Calculated properties

PBEsol+DMFT run on Al₄Ti₂Hf (I4/mmm, tetragonal) finished: long-time d-shell moment in the paramagnet (maximum over sites) = 0.239 Bohr magnetons, largest instantaneous d-shell moment m_inst = 1.664 Bohr magnetons, quasiparticle mass enhancement = 1.173
r2SCAN meta-GGA run on GaIn₆LuN₈ (P3m1, trigonal) finished: softest optical mode frequency at q = 0 (negative if unstable) = 35.35 cm-1, average lattice thermal conductivity at room temperature = 41.17 W/(m·K), lattice contribution to the thermal conductivity normal to the c axis at room temperature = 49.16 W/(m·K), c-axis lattice thermal conductivity at room temperature = 25.19 W/(m·K), average lattice thermal conductivity of the isotopically pure crystal at room temperature = 41.60 W/(m·K)
GW (G0W0 from r2SCAN) run on 2H-Si finished: computed minimum direct band gap = 1.796 eV [measured: Si (diamond structure, Fd-3m): smallest direct gap 3.35 eV (at Gamma point)]
r2SCAN meta-GGA run on InAl₂Ca₂ (Immm, orthorhombic), on the lattice of Ca2Zn2In finished: resistivity ρ at 300 K = 25.1 uOhm cm
r2SCAN meta-GGA run on LiYTeSe (R3m) (remark: without LO-TO splitting) finished: highest-frequency Γ mode without LO–TO splitting = 245 cm-1
BEEF-vdW run on AlZrC₂ (P4/mmm, tetragonal) finished: computed E_gap = 0.00 eV
HISS run on Ti2CuAg3 (P-6m2) finished: computed E_gap = 0.00 eV
r2SCAN+D4 run on HgZn₄STe₄ (R3m, rhombohedral) (remark: doubtful: the gap is so narrow that the bands may be inverted) finished: electron effective mass m* = 0.09 mₑ